According to r2SCAN+rVV10, a free-standing (110) film of 6 cation layers cut from tetragonal (P42/nmc) HfO2 (indexed on a 3.6 × 3.6 × 5.2 Å cell, with 2 × (O replaced by 2 F) on each face per 26 Å² cell) (remark: not checked against measurements; it may have no barrier to the lower form; only metastable) has a separation of cation layers 1 and 2 (layer 1 outermost, mean of the two faces) of 2.668 Å, a separation of cation layers 2 and 3 (layer 1 outermost, mean of the two faces) of 2.474 Å and a separation of cation layers 3 and 4 (layer 1 outermost, mean of the two faces) of 2.533 Å.
According to r2SCAN+rVV10, a vacuum-separated ZrO2 (211) slab containing 5 cation planes and constructed from the antipolar orthorhombic structure (space group Pbca) (indexing cell 10.1 Å × 5.3 Å × 5.1 Å, H2O uptake of 4 per 91 Å² per side) (remark: not checked against measurements) has a separation of cation layers 1 and 2 (layer 1 outermost, mean of the two faces) of 2.962 Å and a separation of cation layers 2 and 3 (layer 1 outermost, mean of the two faces) of 2.957 Å.
At the r2SCAN+rVV10 level, a slab model of the orthorhombic Pca21 Hf0.5Zr0.5O2 (010) surface (free-standing, 4 cation layers) (polar axis c, Hf and Zr in alternate planes, in-plane lattice relaxed, with areas as cut, bare) (remark: not checked against measurements) shows a separation of cation layers 1 and 2 (layer 1 outermost, mean of the two faces) of 2.247 Å and a separation of cation layers 2 and 3 (layer 1 outermost, mean of the two faces) of 2.705 Å.